Simulation summary

r2SCAN predicts that monoclinic Ga2S3 in Cc has a formation energy of -0.81 eV atom⁻¹. In experiments on it, the formation enthalpy is -122.8 kcal/mol (298 K).
r2SCAN gives orthorhombic LaCmAu2 in Pmmn a density ρ of 12.24 g/cc, a signed distance to the hull of all other phases (positive above) of 9 meV atom⁻¹, a cohesive energy Ec of 4.49 eV atom⁻¹ and a DOS(EF) of 0.65 per eV per atom.